Compound & System & Functional & Remark & Result \\
\hline
amorphous In-Ga-Zn oxide (In:Ga:Zn = 3:1:1) & O atom (bonded to 3 In; 3.49 Å from the defect) at an O vacancy holding one H (charge -1; as H on metal; the missing O was bonded to 4 In; nearest metals In at 2.2 Å, In at 2.3 Å, In at 2.5 Å, In at 2.6 Å and Ga at 3.5 Å) & r²SCAN & such values missed their lab check; a learned potential made the glass; it may ionize in a larger cell; metals trap two of the electrons, and in HSE06 such forms are almost never as stable as charge +1 & quadrupole coupling C_Q of ¹⁷O 5.64 MHz; field-gradient asymmetry η 0.46 \\
m-ZrO2 & Si_Zr–Ta_Zr, charge -1, C1 symmetry, atom: the defect's Si, with 3 O as neighbours & HSE06 at r²SCAN's lattice & - & single-atom (Einstein) wavenumber (stiffest axis, with all other atoms held) 441 cm-1 \\